formula	symmetry	theory	remark	result
Ba4Ga(CN2)N3	P21/c	r²SCAN + SOC	-	r2SCAN gap with the coupling 1.87 eV
Li2MnGeO4	Pmn21	r²SCAN+U	-	theoretical band gap 3.00 eV
LaHg2	P6/mmm	r2SCAN meta-GGA	-	shear modulus 24.5 GPa; Young's modulus 64.4 GPa; Poisson ratio 0.31; density 11.3 g/cm³; hydrostatic bulk modulus 50.4 GPa; universal anisotropy index 1.3
Ag12Zn3In	P4/mmm	r2SCAN meta-GGA	metallic, and in good metals electrons carry most of the heat	bulk over shear modulus 3.58; longitudinal sound speed 3.76 km/s; transverse sound speed 1.70 km/s; mean sound speed 1.91 km/s; Debye temperature 222 K; minimum lattice thermal conductivity 0.60 W/(m K)
ZrBr	R-3m	r²SCAN+rVV10	-	plasma frequency 0.52 eV; rms Fermi velocity 1.34 ×10⁵ m/s; resistivity times mean free path 309 ×10⁻¹⁶ Ω m²; lowest plasma frequency 0.08 eV; highest plasma frequency 0.63 eV; resistivity times mean free path along best axis 211 ×10⁻¹⁶ Ω m²
Cs6ZnFeO5	Cm	HSE06 hybrid DFT	-	theoretical band gap 2.57 eV
Sr2Cu3AuSn4	P-4m2	r2SCAN meta-GGA	-	nearest neighbours (Cu–Sn) 2.58 Å; nearest neighbours (Au–Sn) 2.71 Å; nearest neighbours (Sr–Sn) 3.45 Å
Ca2Al2O5	Fmmm	r2SCAN meta-GGA	-	mean Bader charge (Ca) 1.58 e; mean Bader charge (Al) 2.57 e; mean Bader charge (O) -1.66 e
VCrC2	R-3m	r2SCAN meta-GGA	metallic, and in good metals electrons carry most of the heat	longitudinal sound speed 9.65 km/s; transverse sound speed 5.84 km/s; mean sound speed 6.45 km/s; Debye temperature 927 K; minimum lattice thermal conductivity 2.8 W/(m K)
ordered LaSe0.2S0.8	Immm	r²SCAN+rVV10	-	elastic constant (C11) 137 GPa; elastic constant (C12) 24.3 GPa; elastic constant (C13) 92.2 GPa; elastic constant (C22) 207 GPa; elastic constant (C23) 24.4 GPa; elastic constant (C33) 137 GPa
Ag2NiCr2S6	C2/m	r2SCAN meta-GGA	-	distance to the next valence band of its spin 0.04 eV
V2CrGe6	C222	r2SCAN meta-GGA	-	nearest neighbours (V–Ge) 2.58 Å; nearest neighbours (Ge–Ge) 2.60 Å; nearest neighbours (Cr–Ge) 2.62 Å
Sr2PaO4	Pbam	HSE06 hybrid DFT	-	sizes of the largest moments within atomic spheres (Pa) 0.72 μB
Zn2Ga12Al5	C2/m	r2SCAN meta-GGA	-	field gradient Vzz (Zn) 0.51 ×10²¹ V/m²; field gradient's asymmetry (Zn) 0.56; quadrupole coupling size (Zn) 1.50 MHz; highest NQR line (Zn) 0.426 MHz
MgCoO3	P-1	r²SCAN+U	-	gap slope with pressure -3.2 meV/GPa; theoretical gap slope with log volume 0.59 eV; theoretical least direct gap slope with log volume 0.84 eV; log moment slope with log volume 0.87; hydrostatic bulk modulus 183 GPa
Ta4Mn3Ru	Pmmm	r2SCAN meta-GGA	metallic, and in good metals electrons carry most of the heat	bulk over shear modulus 2.02; longitudinal sound speed 5.53 km/s; transverse sound speed 3.02 km/s; mean sound speed 3.36 km/s; Debye temperature 410 K; minimum lattice thermal conductivity 1.1 W/(m K)
KPdH2Cl8	P-1	r²SCAN+rVV10 shifted to the HSE06 gap	-	theoretical onset above band gap 0.22 eV; onset of direct absorption at 10 per μm 1.85 eV; efficiency of an ideal solar cell 0.5 μm thick by direct absorption 22.8 %
Cs4IrH6	R-3c	r²SCAN+rVV10	-	colour CIELAB (L*) 23; colour CIELAB (a*) -3; colour CIELAB (b*) -12; colour CIELAB (C*) 12
BaMg2PtGa	P4/mmm	r2SCAN meta-GGA	-	plasma frequency 2.51 eV; rms Fermi velocity 4.68 ×10⁵ m/s; resistivity times mean free path 42.1 ×10⁻¹⁶ Ω m²; lowest plasma frequency 2.50 eV; highest plasma frequency 2.53 eV; resistivity times mean free path along best axis 36.9 ×10⁻¹⁶ Ω m²
La2PdAu	P21/m	r2SCAN meta-GGA	-	mean Bader charge (La) 1.43 e; mean Bader charge (Pd) -1.39 e; mean Bader charge (Au) -1.48 e
Mg2Pd3Sn	Cmmm	r2SCAN meta-GGA	-	unscreened plasma energy of free electrons 6.61 eV; least unscreened plasma energy over polarisations 6.29 eV; lowest plasmon 11.73 eV; plasmonic quality −ε1/ε2 at 633 nm 1.0; sunlight absorbed by an opaque piece 29 %; daylight through a 10 nm film 48 %
Hg2Zn2OF6	Fd-3m	r2SCAN meta-GGA	-	electron density of states mass 0.37 m_e; effective density of conduction states at 300 K 5.6e+18 per cm³; distance to the next conduction band 3.51 eV; hole mass 3.6 m_e; hole density of states mass 12 m_e; effective density of valence states at 300 K 1e+21 per cm³
SiP2O7	P-1	HSE06 hybrid DFT	-	theoretical least direct gap 8.07 eV; theoretical band gap with spin-orbit coupling 8.03 eV
ThSnI6	P-31c	HSE06 hybrid DFT	-	theoretical band gap 2.34 eV